Simulation summary

DFT-r2SCAN run on AlBa2Cd2GaZn4 in Amm2, no. 38 finished: volume = 24 Å³ per atom
DFT-PBEsol run on HgMg3Te8Zn4 in P3m1, no. 156 (remark: without LO-TO splitting) finished: top optical phonon = 286 cm⁻¹
HSE06+D3(BJ) run on 1T-titanium ditelluride, +1.5% shear deformation between [1-100] and [11-20] finished: lowest optical phonon at the zone centre (negative if imaginary) = 112.9 cm⁻¹
PET-OMat-S+D3(BJ) (machine-learned potential) run on ClHSZr in R3m, no. 160 finished: shear modulus (Hill average) = 27.52 GPa, Young's modulus (Hill average) = 70.01 GPa, elastic constant C11 = 179.5 GPa, elastic constant C12 = 57.94 GPa, elastic constant C13 = 8.40 GPa, elastic constant C33 = 52.73 GPa
DFT-PBEsol run on K2LaYTe4 in P2/m finished: bulk modulus = 28 GPa
DFT-PBEsol run on CdInPSe in R3m finished: energy of formation = -0.4 eV per atom
DFT-PBEsol run on PdPt3Te4 in C2/m, no. 12 finished: bulk modulus = 132 GPa
r²SCAN+D4 run on Ba2H6Zn in P-3m1, no. 164, +2.4% equibiaxial strain in (0001), other strain components zero finished: theoretical band gap = 1.9 eV